Crystal  System  Functional  Remark  H(298 K) − ΣH(free reactants, 298 K) [kJ/mol]
reactant complex of the gas-phase ligand exchange Cu(iPr-amd) + TiCl4 → CuCl + Ti(iPr-amd)Cl3  singlet; iPr-amd: N,N'-diisopropylacetamidinate  PBE0-D3(BJ)//ωB97X-D3(BJ)  not checked against measurements  -113.3
product complex of the gas-phase ligand exchange SiH2(CH2CH3)(N(CH3)2) + Zn(C2H5)2 → SiH(CH2CH3)2(N(CH3)2) + ZnH(C2H5)  S = 0  PBE0-D3(BJ)//ωB97X-D3(BJ)  not checked against measurements  -69.7
product complex of the gas-phase ligand exchange SiH2I2 + Al(N(CH3)2)3 → SiHI2N(CH3)2 + AlH(N(CH3)2)2  S = 0  PW6B95-D3(BJ)//ωB97X-D3(BJ)  not checked against measurements  -87.7
the reactant complex of the gas-phase insertion IrCl3 + SiCl2 → Ir(SiCl3)Cl2  triplet  r2SCAN-D4//ωB97X-D3(BJ)  not checked against measurements; strong spin-orbit coupling is left out  -231.6
intermediate of the gas-phase ligand exchange ScCp2Cl + Al(CH3)3 → Sc(CH3)CpCl + Al(CH3)2Cp  singlet, with both the reactant and the product bonds  r2SCAN-D4//ωB97X-D3(BJ)  not checked against measurements  -38.0
gas-phase Ga(C2H5)3 + NH2 abstraction product complex before separation into Ga(CH3CH)(C2H5)2 and NH3  doublet state  ωB97M-V//ωB97X-D3(BJ)  not checked against measurements  -117.3
an intermediate of the gas-phase ligand exchange TaH(CH3)3Cl + BH3 → TaH2(CH3)3 + BH2Cl  singlet, with both the old and the new bonds  PBE0-D3(BJ)//ωB97X-D3(BJ)  not checked against measurements  -99.5
Ga(CH3)2(NH2)···NH3 precursor complex on the gas-phase protolysis pathway to Ga(CH3)(NH2)2 + CH4  S = 0  PW6B95-D3(BJ)//ωB97X-D3(BJ)  not checked against measurements  -53.8